orthorhombic MoGa4 (space group Immm), pressure: 8 GPa by GGA-PBEsol -> a-axis lattice constant 3.740 angstrom, unit cell dimension b 5.789 angstrom, c-axis lattice parameter 7.318 angstrom, ρ 7.857 g/cm³, average nearest-neighbor distance 2.395 angstrom, min. Mo–1NN distance 2.754 angstrom
LiNbO3-type lithium tantalate by r2SCAN+rVV10 (remark: doubtful: it includes the strain energy of another functional's geometry) -> heat of formation -3.0 eV atom⁻¹; vs expt.: formation enthalpy = -1419.2 kJ/mol (hexagonal, 298 K)